Relaxed structures from a DFT study of Sb on Ga's site in GaAs (F-43m)

They can include metastable forms and reference structures, such as a clean host or a free molecule. Learned potentials proposed many of the starting structures, and made any amorphous part.

A periodic cell (As108Ga107Sb, charge +1, net moment 1 μB), relaxed in HSE06:
216
Lattice="0 0 -17.0037 17.0042 0 0 0 -17.0043 0" pbc="T T T"
Ga 14.13 -14.129 -16.967
Ga 11.327 -11.327 -16.999
Ga 5.684 -5.684 -17.001
Ga 2.88 -2.88 -16.985
Sb 0.021 -0.022 -16.983
As 7.089 -15.586 -15.585
As 12.735 -15.586 -15.582
As 4.279 -12.727 -15.578
As 9.915 -12.749 -15.585
As 15.586 -12.735 -15.582
As 1.42 -9.914 -15.584
As 7.092 -9.911 -15.582
As 12.749 -9.915 -15.585
As 4.254 -7.087 -15.586
As 9.911 -7.092 -15.582
As 15.586 -7.089 -15.585
As 1.416 -4.26 -15.588
As 7.087 -4.254 -15.586
As 12.727 -4.279 -15.578
As 4.26 -1.416 -15.588
As 9.915 -1.42 -15.584
As 1.546 -15.433 -15.458
As 15.433 -1.547 -15.457
Ga 5.679 -14.168 -14.166
Ga 11.324 -14.161 -14.159
Ga 2.838 -11.326 -14.166
Ga 8.502 -11.333 -14.165
Ga 14.161 -11.324 -14.159
Ga 0 -8.502 -14.165
Ga 5.671 -8.501 -14.166
Ga 11.333 -8.502 -14.165
Ga 2.84 -5.675 -14.164
Ga 8.501 -5.671 -14.166
Ga 14.168 -5.679 -14.166
Ga 5.675 -2.84 -14.164
Ga 11.326 -2.837 -14.166
Ga 8.502 0 -14.165
Ga 14.11 -16.976 -14.111
Ga 16.976 -14.11 -14.111
Ga 0.019 -2.88 -14.124
Ga 2.88 -0.019 -14.124
As 1.418 -7.087 -12.75
As 7.085 -7.085 -12.75
As 4.253 -4.253 -12.751
As 7.087 -1.418 -12.75
As 4.273 -15.58 -12.731
As 9.916 -15.587 -12.748
As 15.585 -15.585 -12.738
As 7.088 -12.75 -12.749
As 12.75 -12.75 -12.749
As 1.426 -12.727 -12.725
As 4.255 -9.916 -12.749
As 9.919 -9.919 -12.749
As 15.587 -9.916 -12.748
As 12.75 -7.088 -12.749
As 9.916 -4.255 -12.749
As 15.58 -4.273 -12.731
As 1.416 -1.416 -12.744
As 12.727 -1.426 -12.725
Ga 2.838 -14.168 -11.325
Ga 8.503 -14.168 -11.331
Ga 14.162 -14.162 -11.324
Ga -0.001 -11.319 -11.316
Ga 5.671 -11.335 -11.333
Ga 11.334 -11.334 -11.331
Ga 2.838 -8.501 -11.333
Ga 8.503 -8.502 -11.333
Ga 14.168 -8.503 -11.331
Ga 0.003 -5.684 -11.32
Ga 5.671 -5.671 -11.333
Ga 11.335 -5.671 -11.333
Ga 2.84 -2.84 -11.329
Ga 8.501 -2.838 -11.333
Ga 14.168 -2.838 -11.325
Ga 0 0 -11.322
Ga 5.684 -0.003 -11.32
Ga 11.319 0.001 -11.316
As 1.419 -15.586 -9.915
As 7.092 -15.584 -9.912
As 12.749 -15.586 -9.915
As 4.255 -12.75 -9.916
As 9.92 -12.752 -9.916
As 15.586 -12.749 -9.915
As 1.421 -9.911 -9.912
As 7.087 -9.919 -9.918
As 12.752 -9.92 -9.916
As 4.254 -7.085 -9.919
As 9.919 -7.086 -9.918
As 15.584 -7.092 -9.912
As 1.418 -4.254 -9.917
As 7.085 -4.254 -9.919
As 12.75 -4.255 -9.916
As 4.254 -1.418 -9.917
As 9.911 -1.421 -9.912
As 15.586 -1.419 -9.915
Ga 0.001 -14.167 -8.502
Ga 5.673 -14.168 -8.501
Ga 11.335 -14.168 -8.499
Ga 2.839 -11.333 -8.502
Ga 8.504 -11.335 -8.501
Ga 14.168 -11.335 -8.499
Ga 0.001 -8.505 -8.499
Ga 5.671 -8.502 -8.502
Ga 11.335 -8.503 -8.501
Ga 2.838 -5.671 -8.503
Ga 8.503 -5.671 -8.502
Ga 14.168 -5.673 -8.501
Ga 0 -2.839 -8.502
Ga 5.671 -2.838 -8.503
Ga 11.333 -2.838 -8.502
Ga 2.839 0 -8.502
Ga 8.505 -0.001 -8.499
Ga 14.167 -0.001 -8.502
As 4.256 -15.587 -7.089
As 9.917 -15.585 -7.087
As 15.586 -15.586 -7.089
As 7.088 -12.752 -7.084
As 12.752 -12.752 -7.084
As 1.419 -12.749 -7.089
As 4.255 -9.919 -7.085
As 9.92 -9.92 -7.084
As 15.585 -9.917 -7.087
As 1.421 -7.092 -7.093
As 7.087 -7.086 -7.085
As 12.752 -7.088 -7.084
As 4.255 -4.255 -7.088
As 9.919 -4.254 -7.085
As 15.587 -4.256 -7.089
As 1.42 -1.42 -7.09
As 7.092 -1.421 -7.093
As 12.75 -1.418 -7.089
Ga 2.845 -14.161 -5.68
Ga 8.505 -14.168 -5.669
Ga 14.171 -14.171 -5.674
Ga 0.005 -11.327 -5.677
Ga 5.674 -11.334 -5.67
Ga 11.337 -11.336 -5.668
Ga 2.839 -8.502 -5.671
Ga 8.504 -8.503 -5.669
Ga 14.168 -8.505 -5.669
Ga -0.001 -5.688 -5.685
Ga 5.671 -5.671 -5.669
Ga 11.334 -5.673 -5.67
Ga 2.838 -2.837 -5.678
Ga 8.502 -2.838 -5.671
Ga 14.161 -2.845 -5.68
Ga 0.002 -0.001 -5.683
Ga 5.688 0.001 -5.685
Ga 11.327 -0.004 -5.677
As 1.422 -15.586 -4.269
As 7.089 -15.586 -4.255
As 12.741 -15.584 -4.263
As 4.255 -12.75 -4.254
As 9.92 -12.752 -4.252
As 15.584 -12.741 -4.264
As 1.419 -9.915 -4.255
As 7.088 -9.92 -4.252
As 12.752 -9.92 -4.252
As 4.255 -7.088 -4.254
As 9.92 -7.088 -4.252
As 15.586 -7.089 -4.255
As 1.426 -4.279 -4.278
As 7.089 -4.255 -4.254
As 12.751 -4.254 -4.254
As 4.279 -1.426 -4.278
As 9.915 -1.418 -4.255
As 15.586 -1.422 -4.269
Ga 2.893 -16.976 -2.894
Ga 0.037 -14.13 -2.874
Ga 16.976 -2.893 -2.894
Ga 14.13 -0.037 -2.874
Ga 5.68 -14.162 -2.842
Ga 11.33 -14.171 -2.833
Ga 2.845 -11.324 -2.843
Ga 8.505 -11.335 -2.836
Ga 14.171 -11.33 -2.833
Ga 0.001 -8.502 -2.838
Ga 5.673 -8.503 -2.837
Ga 11.335 -8.505 -2.836
Ga 2.838 -5.679 -2.836
Ga 8.503 -5.673 -2.837
Ga 14.162 -5.68 -2.842
Ga 5.679 -2.838 -2.836
Ga 11.324 -2.845 -2.843
Ga 8.502 -0.001 -2.837
As 1.547 -1.547 -1.572
As 15.49 -15.49 -1.514
As 4.266 -15.585 -1.42
As 9.915 -15.586 -1.418
As 1.422 -12.735 -1.418
As 7.089 -12.749 -1.418
As 12.741 -12.741 -1.42
As 4.256 -9.916 -1.417
As 9.917 -9.917 -1.419
As 15.586 -9.915 -1.418
As 1.419 -7.089 -1.418
As 7.092 -7.092 -1.42
As 12.749 -7.089 -1.418
As 4.273 -4.273 -1.424
As 9.916 -4.256 -1.417
As 15.585 -4.266 -1.42
As 7.089 -1.419 -1.418
As 12.735 -1.422 -1.418
Ga 8.502 -14.167 0.001
Ga 2.893 -14.11 -0.029
Ga 0.001 -11.32 0.001
Ga 5.688 -11.319 -0.001
Ga 2.839 -8.502 0
Ga 8.505 -8.505 0.001
Ga 14.167 -8.502 0.001
Ga 0 -5.682 0
Ga 11.319 -5.688 -0.001
Ga 14.11 -2.893 -0.029
Ga 8.502 -2.839 0
Ga 5.682 0 0
Ga 11.321 -0.001 0.001
